r²SCAN predicts that Hg2CdSe3 (Cmc21) has a ρ_calc of 7.049 g/cm^3, an average nearest-neighbor distance ⟨dNN⟩ of 2.666 angstrom, a lattice parameter along the a axis of 13.09 angstrom, a lattice constant b of 7.561 angstrom, a lattice parameter c of 7.145 angstrom and a mean interatomic distance between cadmium and its 4 nearest neighbouring atoms of 2.661 angstrom.